{"compound": "Si11Sn", "space_group": "P-4m2", "method": "GFN1-xTB (tight binding)", "lowest zone-center optical phonon frequency (negative if imaginary) [1/cm]": 50.26}
{"compound": "TaIrCo2", "space_group": "P4/mmm", "method": "DFT (PBEsol)", "lowest zone-center optical phonon frequency (negative if imaginary) [1/cm]": 127.6}
{"compound": "zincblende indium monophosphide", "system": "+2% [111] uniaxial strain, lateral dimensions fixed", "method": "Vashishta (force field)", "lowest zone-center optical phonon frequency (negative if imaginary) [1/cm]": 301.5}
{"compound": "4H-zinc monosulfide", "method": "Stillinger-Weber (force field)", "lowest zone-center optical phonon frequency (negative if imaginary) [1/cm]": 56.66}
{"compound": "AlGaP3Sb", "space_group": "P3m1", "method": "PET-OMat-S (machine-learned potential)", "lowest zone-center optical phonon frequency (negative if imaginary) [1/cm]": 43.84}
{"compound": "PbO (plumbous oxide)", "system": "2D sheet", "method": "r2SCAN meta-GGA", "lowest zone-center optical phonon frequency (negative if imaginary) [1/cm]": 85.21}
{"compound": "Lu2In3Sn3", "space_group": "Pmm2", "method": "PET-OMAD-S (machine-learned potential)", "lowest zone-center optical phonon frequency (negative if imaginary) [1/cm]": 45.81}
{"compound": "BeCdSSe", "space_group": "Pmm2", "method": "DFT (PBEsol)", "lowest zone-center optical phonon frequency (negative if imaginary) [1/cm]": 82.96, "mean electronic dielectric constant ε∞": 6.516, "directionally averaged long-wavelength refractive index": 2.553}
{"compound": "BN (boron nitride)", "system": "2D sheet, in-plane εxx = εyy = +0.75%", "method": "MS2", "lowest zone-center optical phonon frequency (negative if imaginary) [1/cm]": 813.8}
{"compound": "GeSiC2", "space_group": "P-4m2", "system": "-2.25% biaxial strain in the (001) plane, other dimensions held", "method": "DFT (PBE)", "lowest zone-center optical phonon frequency (negative if imaginary) [1/cm]": 282.6, "mean electronic dielectric constant ε∞": 7.363}
{"compound": "Mn2O6SnTi", "space_group": "R3", "method": "rigid-ion Morse (force field)", "lowest zone-center optical phonon frequency (negative if imaginary) [1/cm]": 160.1}
{"compound": "cubic perovskite calcium titanium trioxide", "method": "DFT (PBE)", "lowest zone-center optical phonon frequency (negative if imaginary) [1/cm]": -149.2}